DFT results

r2SCAN gives monoclinic Mg$_{5}$YAg$_{6}$ (P2/m, monoclinic) a lattice constant a of 4.797 Å, a lattice constant b of 6.718 Å, a lattice constant c of 7.523 Å, a density of 6.183 g/cm³, a mean distance to the nearest neighbour of 2.851 Å and a β of the conventional cell of 108.2 °.
r2SCAN predicts that the (110) facet of monoclinic Pt$_{3}$Ni$_{7}$ (C2/m, monoclinic) (t$_{film}$ = 14.0 Å) has a mean distance to the nearest neighbour of 2.500 Å, a distance between the film's outermost nuclei of 13.07 Å and a shortest distance between two atoms of 2.451 Å.
SG4 predicts that the (11-20) surface of SrCaCu2As2 (P-3m1) (8.3 Å film) (remark: doubtful: it includes the strain energy of another functional's geometry) has a surface energy of 1.03 J/m2.
PET-MAD-S 1.6 (machine-learned potential) gives a neutral rhodium-on-ruthenium antisite (site 2 of 4) in tetragonal TaRu$_{2}$RhAl$_{2}$ (P4mm, tetragonal) (48-atom cell, μ$_{i}$ = μ$_{i}$(pure element)) a defect formation energy of -0.30 eV.
HISS+SOC gives the (101) facet of tetragonal Ru$_{2}$ZnAl$_{3}$ (P4/mmm, tetragonal) (t$_{film}$ = 8.7 Å) a density of states within about 0.2 eV of the Fermi level of 0.278 states/eV per atom.
HSE06 gives the (001) facet of orthorhombic MoNiB$_{2}$ (Pnma, orthorhombic) (t$_{film}$ = 4.5 Å) (remark: doubtful) a work function of 4.33 eV.
MS-B86bl predicts that hexagonal LaNiZn (P$\bar{6}$2m, hexagonal) has a computed band gap of 0.00 eV.
SCAN predicts that monoclinic ordered MgS$_{0.2}$Te$_{0.4}$Se$_{0.4}$ (Cm, monoclinic) (remark: doubtful: it includes the strain energy of another functional's geometry) has an energy of mixing from Mg5SSe4 and Mg5STe4 in the Imm2 structure of 10.92 meV/atom.
optB86b-vdW predicts that the (110) facet of tetragonal ZnSnBi$_{2}$ (I$\bar{4}$2d, tetragonal) (t$_{film}$ = 9.1 Å) (remark: doubtful: it includes the strain energy of another functional's geometry) has a surface energy of 0.48 J/m2.
HISS+SOC predicts that the (100) surface of Ba4Bi2S (C2/m) (12.3 Å film) has an ionization energy of 2.25 eV.
HSE06+D3(BJ) predicts that a neutral Ta interstitial in TaCl4 (C2/m) (40-atom cell) has a net spin moment of the cell of 1 μB.
HSE06 gives MgZn3Hf4N8 (C2) an energy of formation of -1.13 eV/atom.
LDA predicts that the (110) facet of orthorhombic CsO (Cmce, orthorhombic) (t$_{film}$ = 10.6 Å) has an electron affinity of 1.10 eV.
HSE06 predicts that a neutral titanium vacancy in tetragonal TiTa$_{5}$Pt$_{2}$ (P$\bar{4}$m2, tetragonal) (32-atom cell, μ$_{i}$ = μ$_{i}$(pure element)) (remark: doubtful: it includes the strain energy of another functional's geometry) has a defect formation energy of 3.29 eV.
r2SCAN predicts that the (010) facet of orthorhombic La$_{2}$RuFeSi$_{4}$ (Amm2, orthorhombic) (t$_{film}$ = 4.2 Å) has a surface energy of 1.68 J/m2.
PET-OMat-S (machine-learned potential) gives tetragonal V$_{2}$MoGe$_{2}$ (P4/mbm, tetragonal) an elastic constant C44 of 91.74 GPa, a Poisson's ratio (Hill average) of 0.325, a longitudinal speed of sound in a polycrystal of 5.824 km/s, a transverse speed of sound in a polycrystal of 2.965 km/s and an elastic Debye temperature of 404.5 K.
MACE-MPA-0 (machine-learned potential) gives the (100) facet of orthorhombic YFeO$_{3}$ (Pnma, orthorhombic) (t$_{film}$ = 5.5 Å) a surface energy of 1.14 J/m2.
r2SCAN gives a neutral N vacancy (site 1 of 3) in In3Ga2N5 (Imm2) (30-atom cell) a mean outward shift of the defect site's first shell of neighbours of 0.003 Å and a largest shift of a host atom of 0.227 Å.
PBEsol predicts that a neutral yttrium vacancy (11-fold site) in hexagonal Y$_{6}$NiSb$_{2}$ (P$\bar{6}$2m, hexagonal) (calculated in a cell of 27 atoms) has a largest spin moment on one atom of 0.000 μB.
v2-sregTM predicts that orthorhombic BaCrO$_{4}$ (Cmcm, orthorhombic) has a mean electron mass of 1.45 m_e.
PET-OMat-S (machine-learned potential) predicts that a neutral As-on-Sb antisite in La6Sb2AsTe3 (P-1) (36-atom cell, from the pure elements) has a defect formation energy of -0.64 eV.
PBEsol predicts that Rh substituting for Al in Ca4Al6O13 (I-43m) (1 in 12) has a net spin moment of the cell of 2 μB and a largest spin moment on one atom of 1.060 μB.
HSE06 gives substitutional aluminum on the gallium site in tetragonal InGaWO$_{6}$ (P$\bar{4}$2$_{1}$m, tetragonal) (substitution level 1/4) a computed widest gap near the Fermi level of 3.052 eV and a computed gap between filled and empty levels of 3.052 eV.
LDA predicts that NbSn2PtTe4Se4 (P2/m) has a density of states within about 0.4 eV of the Fermi level of 0.524 states/eV per atom.
BEEF-vdW predicts that trigonal Zr$_{2}$TiVS$_{8}$ (P$\bar{3}$m1, trigonal) has a largest spin moment on one atom of 1.185 μB.
r2SCAN predicts that substitutional iridium on the iron site in L12 FePd$_{3}$ (substitution level 1/8) has a substitution energy of 1.34 eV.
TM predicts that the (101) facet of tetragonal Fe$_{3}$Pt$_{2}$ (I4/mmm, tetragonal) (t$_{film}$ = 7.9 Å) has a work function of 4.69 eV.
rMS-RPBEl gives substitutional boron on the nitrogen site in δ-WN (B doping level: 12.5%) a density of states within about 0.4 eV of the Fermi level of 0.434 states/eV per atom.
BEEF-vdW predicts that neutral carbon at an interstitial site in hexagonal RhCo$_{3}$ (P6$_{3}$/mmc, hexagonal) (calculated in a cell of 24 atoms) (remark: doubtful) has a net spin moment of the cell of 33.67 μB.
HSE06 gives La2Ir2ZnPd (C2/m) a computed band gap of 0.00 eV.
r2SCAN predicts that tetragonal CaMg$_{2}$ZnN (P4/mmm, tetragonal) has a density of 3.119 g/cm³, a mean distance to the nearest neighbour of 2.384 Å, a lattice constant a of 4.310 Å, a lattice constant c of 4.818 Å, a mean distance from Ca to its 2 nearest neighbours of 2.409 Å and a mean distance from Mg to its 2 nearest neighbours of 2.155 Å.
PET-MAD-S 1.6 (machine-learned potential) gives substitutional chlorine on the sulfur site (next to 2 Mo and 1 V) in orthorhombic ZrMo$_{2}$VS$_{8}$ (Pmm2, orthorhombic) (substitution level 1/16) (remark: doubtful: it includes the strain energy of another functional's geometry) a substitution energy of -0.17 eV.